Computed values

- bare Si(100) in the p(2×2) buckled-dimer reconstruction, Cl atom (bonded to Si of the surface) of reacted BCl3 (split into BCl2 (on Si) and Cl (on Si)), at a coverage of 0.85/nm²: r2SCAN ΔSCF on r2SCAN+rVV10 geometries (remark: its lab check passed, but had no case like this; other products may be lower) Cl 2p3/2 core ionization energy (relative to the vacuum level of the surface with no adsorbate, calibrated using one experimental peak) 204.02 eV